[harmonic transition-state theory on r2SCAN+rVV10//rev-vdW-DF2] dissociation of adsorbed RhCl(PF3) into adsorbed Rh(PF3) and Cl on Rh(100) (remark: the same calculation in rev-vdW-DF2 missed its lab check on barriers; a ligand is bound by another atom than usual): log10 k_b (s⁻¹ per site, unit coverages) at 300 °C = 8.2
[DD-r2SCAN] alpha-aluminium oxide [R-3c], Pb_Al, lowest-energy structure taken separately for each charge (remark: not checked against measurements): V_rel (q = 0) = 14.9 Å3
[RPBE on r2SCAN geometries] TaSi2 (tantalum disilicide) [P6222], Sc diffusion via vacancies, occupying the Ta lattice site, associated with a missing Ta atom (remark: not checked against measurements): binding energy of the solute–vacancy pair (positive values mean binding) = 0.12 eV
[r2SCAN on HSE06 geometries] 3C-carborundum, Cu_Si, 3C polytype, charge -1, spin 1, about C3v symmetry, nucleus: Cu with 4 C at 1.99 to 2.02 Å, part of the defect and with the most spin: spin density integrated over the atom's Voronoi cell = 0.570 electrons
[G0W0@ωB97X-D3(BJ)//ωB97X-D3(BJ)] gaseous SnOCl, name: chlorooxotin (remark: not checked against measurements): negative of the energy of occupied level 13 relative to vacuum, counted from the highest, degenerate levels grouped = 24.6 eV, negative of the energy of occupied level 14 relative to vacuum, counted from the highest, degenerate levels grouped = 27.5 eV, negative of the energy of occupied level 15 relative to vacuum, counted from the highest, degenerate levels grouped = 29.7 eV
[r2SCAN+rVV10 on rev-vdW-DF2 geometries] bare TiC(100), ordered monolayer of the carboxylic acid C13H26O2 (R-COOH → RCOO* + ½ H2, R = dodecyl), 3.57 molecules per nm², 1 per cell (remark: not checked against measurements): ΔE_rxn per molecule (vs uncoated surface + gas, negative if favourable) = -2.02 eV, substrate workfunction (WF) before SAM deposition = 4.56 eV
[harmonic transition-state theory on optB88-vdW//rev-vdW-DF2] AlH(CH3)2(a) → Al(CH3)2(a) + H(a) on Al-terminated Al3Ti(110) predosed to a coverage of 6.4 I atoms/nm², slab cell with a surface area of 1.4 nm² (remark: the same calculation in rev-vdW-DF2 missed its lab check on clean surfaces' barriers; the surface itself rearranges; the layer rearranges into a lower form than its reference; an adsorbed state may be short-lived; the layer has a lower arrangement that the search missed; the barrier may be far too high, as the path may not begin at the reactant's lowest pose; counts from the reactant's rearranged layer; the top may be too high, as its layer is in a higher form than the reactant's): log₁₀ of the forward rate constant k_f (s⁻¹) at 200 °C = 8.0, log₁₀ of the forward rate constant k_f (s⁻¹) at 300 °C = 8.8, log₁₀ of the forward rate constant k_f (s⁻¹) at 400 °C = 9.3
[r2SCAN+rVV10] a shorted capacitor of wurtzite Al0.67Sc0.33N (0001) between Pt(111) electrodes, 8 cation planes thick, ordered alloy with zigzag chains of the rarer cation, fcc Pt strained to fit the film, abrupt single-domain model, with Nb in place of the metal of the electrode's first plane at its top interface, polarized away from the top interface, planes counted from the interface that the polarization points away from (remark: not checked against measurements; an electrode reconstructed): N(E_F) in cation plane 7 = 0.0088 per eV per cation, N(E_F) in cation plane 8 = 0.017 per eV per cation